thortveitite-type cobalt pyroarsenate, at 5 GPa
functional: GGA-PBEsol
remark: without LO-TO splitting
highest optical phonon frequency at Γ: 951 1/cm

trigonal SrCoO6Br [P312], on the lattice of SrCoO6I
functional: DD-RSH-CAM
calculated VBM–CBM gap: 5.1 eV

hexagonal LiBaAs [P63/mmc]
functional: r²SCAN
V/N: 27 Å^3/atom

tetragonal ordered Sc0.8In0.2N [I4/m]
functional: r2SCAN+rVV10
mh* (harmonic average over directions): 0.457 m_e